NaInS2 (R-3m) by a fit to the RPA's screening (on r²SCAN's bands) → inverse screening length 1.24 Å⁻¹